Q: What does GGA-PBEsol give for the band of the bend of OH bonded to Si (mixed with the Si-O stretch of OH bonded to Si; motion of the slab's own bonds; the lower in wavenumber of 2 such; one mode per cell) at the reacting site before the step O-SiMe3* + WF6 → O-WF5* + SiMe3F (earlier: SiMe3(NMe2) binds at O-H and loses NMe2 as HNMe2) on Q³ α-cristobalite SiO2(101) surface (4.9 SiOH nm⁻²) (1.6 nm² per periodic cell) (remark: such values missed their lab check in r2SCAN+rVV10)?
A: The harmonic frequency ω is 873 cm⁻¹.